{"compound": "K2NiF4-type Ba2ZrO4", "system": "+2% uniaxial strain along [001]", "method": "PBEsol", "onset energy of strong light absorption (abs. coeff. 10/μm) [eV]": 4.142, "optical reflectance for 589 nm light [%]": 14.98, "optical constant n at 589 nm": 2.263, "Im(ñ) at 589 nm": 0.000, "optical constant n at 193 nm": 2.158, "Im(ñ) at 193 nm": 1.104}
{"compound": "beta-GaSe", "measured": "GaSe (phase not stated): refractive index 3 (at 514 nm, coarsely rounded value)", "method": "B3LYP", "onset energy of strong light absorption (abs. coeff. 10/μm) [eV]": 3.815, "optical reflectance for 589 nm light [%]": 22.20, "optical constant n at 589 nm": 2.782, "Im(ñ) at 589 nm": 0.002, "optical constant n at 193 nm": 2.021, "Im(ñ) at 193 nm": 2.126}
{"compound": "monoclinic CdI3", "space_group": "C2", "system": "+2.4% biaxial strain in the (100) plane", "method": "DD-r²SCANH", "onset energy of strong light absorption (abs. coeff. 10/μm) [eV]": 3.854, "optical reflectance for 589 nm light [%]": 12.54, "optical constant n at 589 nm": 2.096, "Im(ñ) at 589 nm": 0.000, "optical constant n at 193 nm": 1.802, "Im(ñ) at 193 nm": 0.854}
{"compound": "orthorhombic B3N2P", "space_group": "Fmm2", "system": "at 3 GPa", "method": "BEEF-vdW", "onset energy of strong light absorption (abs. coeff. 10/μm) [eV]": 2.280, "optical reflectance for 589 nm light [%]": 31.94, "optical constant n at 589 nm": 3.598, "Im(ñ) at 589 nm": 0.062, "optical constant n at 193 nm": 1.759, "Im(ñ) at 193 nm": 0.805}
{"compound": "tetragonal scheelite BiVO4", "space_group": "I4_1/a", "measured": "BiVO4 (phase not stated): refractive index 2.45 (at 670 nm, mean index)", "method": "r²SCAN", "onset energy of strong light absorption (abs. coeff. 10/μm) [eV]": 2.522, "optical reflectance for 589 nm light [%]": 24.28, "optical constant n at 589 nm": 2.943, "optical constant n at 193 nm": 2.591, "Im(ñ) at 193 nm": 1.794}
{"compound": "monoclinic W2AlInO8", "space_group": "Cm", "method": "PBEsol", "onset energy of strong light absorption (abs. coeff. 10/μm) [eV]": 2.951, "optical constant n at 589 nm": 2.736, "Im(ñ) at 589 nm": 0.124, "optical constant n at 193 nm": 1.876, "Im(ñ) at 193 nm": 0.784}
{"compound": "rhombohedral LuScC3N6", "space_group": "R3", "method": "PBEsol", "onset energy of strong light absorption (abs. coeff. 10/μm) [eV]": 3.250, "optical reflectance for 589 nm light [%]": 16.55, "optical constant n at 589 nm": 2.372, "Im(ñ) at 589 nm": 0.000, "optical constant n at 193 nm": 1.690, "Im(ñ) at 193 nm": 1.302}
{"compound": "LaInO3", "space_group": "Pm-3m", "method": "HLE17", "remark": "doubtful", "onset energy of strong light absorption (abs. coeff. 10/μm) [eV]": 1.493, "optical reflectance for 589 nm light [%]": 20.65, "optical constant n at 589 nm": 2.202, "Im(ñ) at 589 nm": 0.921, "optical constant n at 193 nm": 2.125, "Im(ñ) at 193 nm": 1.464}
{"compound": "orthorhombic RhAsS", "space_group": "Pmn2_1", "method": "GW (G₀W₀@HSE06)", "onset energy of strong light absorption (abs. coeff. 10/μm) [eV]": 2.255, "optical reflectance for 589 nm light [%]": 42.78, "optical constant n at 589 nm": 4.772, "Im(ñ) at 589 nm": 0.207, "optical constant n at 193 nm": 1.938, "Im(ñ) at 193 nm": 2.615}
{"compound": "orthorhombic BeHgZnS3", "space_group": "Imm2", "method": "r²SCAN", "onset energy of strong light absorption (abs. coeff. 10/μm) [eV]": 2.753, "optical reflectance for 589 nm light [%]": 22.41, "optical constant n at 589 nm": 2.792, "Im(ñ) at 589 nm": 0.121, "optical constant n at 193 nm": 2.727, "Im(ñ) at 193 nm": 1.514}
{"compound": "post-perovskite MgGeO3", "space_group": "Cmcm", "system": "+2% biaxial strain in the (100) plane", "measured": "unstrained MgGeO3 (phase not stated): refractive index 1.759 (at 589 nm, greatest principal value)", "method": "r²SCAN", "onset energy of strong light absorption (abs. coeff. 10/μm) [eV]": 5.007, "optical reflectance for 589 nm light [%]": 10.18, "optical constant n at 589 nm": 1.937, "Im(ñ) at 589 nm": 0.000, "optical constant n at 193 nm": 2.192, "Im(ñ) at 193 nm": 0.352}
{"compound": "rhombohedral CsKO8BrCl", "space_group": "R3m", "method": "rMGGAC", "onset energy of strong light absorption (abs. coeff. 10/μm) [eV]": 6.613, "optical reflectance for 589 nm light [%]": 4.882, "optical constant n at 589 nm": 1.567, "Im(ñ) at 589 nm": 0.000, "optical constant n at 193 nm": 1.919, "Im(ñ) at 193 nm": 0.017}
{"compound": "tetragonal Ac2HfN2Te2", "space_group": "I4/mmm", "method": "mBEEF", "onset energy of strong light absorption (abs. coeff. 10/μm) [eV]": 2.414, "optical reflectance for 589 nm light [%]": 28.60, "optical constant n at 589 nm": 3.279, "Im(ñ) at 589 nm": 0.245, "optical constant n at 193 nm": 2.110, "Im(ñ) at 193 nm": 2.025}
{"compound": "cubic SiC2N4", "space_group": "Pn-3m", "method": "r²SCAN+rVV10", "onset energy of strong light absorption (abs. coeff. 10/μm) [eV]": 4.905, "optical reflectance for 589 nm light [%]": 6.699, "optical constant n at 589 nm": 1.698, "Im(ñ) at 589 nm": 0.000, "optical constant n at 193 nm": 1.678, "Im(ñ) at 193 nm": 1.290}
{"compound": "monoclinic LiSeAsS", "space_group": "Cm", "system": "-0.5% biaxial strain in the (100) plane", "method": "MN12-SX", "onset energy of strong light absorption (abs. coeff. 10/μm) [eV]": 1.020, "optical reflectance for 589 nm light [%]": 37.52, "optical constant n at 589 nm": 2.751, "Im(ñ) at 589 nm": 1.882, "optical constant n at 193 nm": 2.020, "Im(ñ) at 193 nm": 1.415}
{"compound": "rock-salt CaO", "space_group": "Fm-3m", "measured": "refractive index 1.837 (lime, cubic, at 589 nm)", "method": "DD-RSH-CAM", "onset energy of strong light absorption (abs. coeff. 10/μm) [eV]": 7.412, "optical reflectance for 589 nm light [%]": 7.341, "optical constant n at 589 nm": 1.743, "Im(ñ) at 589 nm": 0.000, "optical constant n at 193 nm": 1.976, "Im(ñ) at 193 nm": 0.000}
{"compound": "hexagonal MoSe2", "space_group": "P-6m2", "system": "at 1 GPa", "measured": "MoSe2 (P63/mmc) at ambient pressure: refractive index 4.22", "method": "rev-vdW-DF2", "onset energy of strong light absorption (abs. coeff. 10/μm) [eV]": 1.716, "optical reflectance for 589 nm light [%]": 46.79, "optical constant n at 589 nm": 4.918, "Im(ñ) at 589 nm": 1.395, "optical constant n at 193 nm": 1.125, "Im(ñ) at 193 nm": 1.900}
{"compound": "trigonal HfZr2S4Se2", "space_group": "P-3m1", "method": "HSE06+D3(BJ)", "onset energy of strong light absorption (abs. coeff. 10/μm) [eV]": 2.184, "optical reflectance for 589 nm light [%]": 35.93, "optical constant n at 589 nm": 3.975, "Im(ñ) at 589 nm": 0.256, "optical constant n at 193 nm": 2.476, "Im(ñ) at 193 nm": 1.801}
{"compound": "orthorhombic BaSrAl4Se4Te4", "space_group": "C222", "method": "PBEsol", "onset energy of strong light absorption (abs. coeff. 10/μm) [eV]": 2.870, "optical reflectance for 589 nm light [%]": 25.31, "optical constant n at 589 nm": 3.025, "Im(ñ) at 589 nm": 0.000, "optical constant n at 193 nm": 1.503, "Im(ñ) at 193 nm": 2.263}
{"compound": "SeO2", "space_group": "P42/mbc", "measured": "refractive index 1.76 (at 589 nm)", "method": "r²SCAN+D3(BJ)", "onset energy of strong light absorption (abs. coeff. 10/μm) [eV]": 4.395, "optical reflectance for 589 nm light [%]": 13.25, "optical constant n at 589 nm": 2.145, "Im(ñ) at 589 nm": 0.000, "optical constant n at 193 nm": 1.896, "Im(ñ) at 193 nm": 1.274}
{"compound": "wolframite InNbO4", "method": "LAK", "onset energy of strong light absorption (abs. coeff. 10/μm) [eV]": 4.070, "optical reflectance for 589 nm light [%]": 15.71, "optical constant n at 589 nm": 2.313, "Im(ñ) at 589 nm": 0.000, "optical constant n at 193 nm": 1.893, "Im(ñ) at 193 nm": 1.165}
{"compound": "cubic SiCl4", "space_group": "I-43m", "system": "at 0.5 GPa", "method": "DD-r²SCANH", "onset energy of strong light absorption (abs. coeff. 10/μm) [eV]": 10.61, "Im(ñ) at 589 nm": 0.000, "Im(ñ) at 193 nm": 0.000}
{"compound": "tetragonal Sr5Ge3O8", "space_group": "I4mm", "method": "mBJ", "onset energy of strong light absorption (abs. coeff. 10/μm) [eV]": 2.922, "optical reflectance for 589 nm light [%]": 16.31, "optical constant n at 589 nm": 2.355, "Im(ñ) at 589 nm": 0.000, "optical constant n at 193 nm": 1.897, "Im(ñ) at 193 nm": 0.835}
{"compound": "monoclinic Na4AlGaF10", "space_group": "C2/m", "method": "CAM-B3LYP", "onset energy of strong light absorption (abs. coeff. 10/μm) [eV]": 12.26, "optical reflectance for 589 nm light [%]": 1.382, "optical constant n at 589 nm": 1.266, "Im(ñ) at 589 nm": 0.000, "optical constant n at 193 nm": 1.292, "Im(ñ) at 193 nm": 0.000}
{"compound": "monoclinic In3Al2Sb3As2", "space_group": "Cm", "method": "r²SCAN", "onset energy of strong light absorption (abs. coeff. 10/μm) [eV]": 1.910, "optical reflectance for 589 nm light [%]": 40.43, "optical constant n at 589 nm": 4.316, "Im(ñ) at 589 nm": 0.849, "optical constant n at 193 nm": 0.941, "Im(ñ) at 193 nm": 2.293}
{"compound": "tetragonal AuCuBi2O2S2", "space_group": "P-4m2", "system": "on the lattice of AgCuBi2O2S2", "method": "revTPSS", "onset energy of strong light absorption (abs. coeff. 10/μm) [eV]": 1.417, "optical reflectance for 589 nm light [%]": 34.40, "optical constant n at 589 nm": 3.450, "Im(ñ) at 589 nm": 1.110, "optical constant n at 193 nm": 2.013, "Im(ñ) at 193 nm": 2.440}
{"compound": "orthorhombic Ga4AlP2As3", "space_group": "Imm2", "system": "+1.2% biaxial strain in the (010) plane", "method": "PBEsol", "onset energy of strong light absorption (abs. coeff. 10/μm) [eV]": 2.046, "optical reflectance for 589 nm light [%]": 38.58, "optical constant n at 589 nm": 4.210, "optical constant n at 193 nm": 1.105, "Im(ñ) at 193 nm": 2.598}
{"compound": "hexagonal SbF3", "space_group": "P6_3/mmc", "measured": "SbF3 (Ama2): refractive index 1.574 (at 589 nm, least principal value)", "method": "PBEsol", "onset energy of strong light absorption (abs. coeff. 10/μm) [eV]": 4.255, "optical reflectance for 589 nm light [%]": 14.87, "optical constant n at 589 nm": 2.255, "Im(ñ) at 589 nm": 0.000, "Im(ñ) at 193 nm": 2.114}
{"compound": "cubic La3Cu3Sb4", "space_group": "I-43d", "method": "r²SCAN", "onset energy of strong light absorption (abs. coeff. 10/μm) [eV]": 1.277, "optical reflectance for 589 nm light [%]": 50.24, "optical constant n at 589 nm": 4.363, "Im(ñ) at 589 nm": 2.513, "optical constant n at 193 nm": 1.203, "Im(ñ) at 193 nm": 2.126}
{"compound": "monoclinic Ag4C4N4Te3S", "space_group": "Pm", "system": "+4.5% biaxial strain in the (001) plane, other dimensions held", "method": "HSE06", "onset energy of strong light absorption (abs. coeff. 10/μm) [eV]": 3.343, "optical reflectance for 589 nm light [%]": 13.35, "optical constant n at 589 nm": 2.151, "optical constant n at 193 nm": 1.510, "Im(ñ) at 193 nm": 1.278}
{"compound": "Al3InN4", "space_group": "Pm-3m", "method": "SCAN", "onset energy of strong light absorption (abs. coeff. 10/μm) [eV]": 4.912, "optical reflectance for 589 nm light [%]": 16.75, "optical constant n at 589 nm": 2.385, "Im(ñ) at 589 nm": 0.000, "optical constant n at 193 nm": 3.266, "Im(ñ) at 193 nm": 0.565}
{"compound": "BeCu2GeS4", "space_group": "I-4", "method": "PBEsol", "onset energy of strong light absorption (abs. coeff. 10/μm) [eV]": 1.715, "optical reflectance for 589 nm light [%]": 30.70, "optical constant n at 589 nm": 2.972, "Im(ñ) at 589 nm": 1.173, "optical constant n at 193 nm": 2.508, "Im(ñ) at 193 nm": 1.682}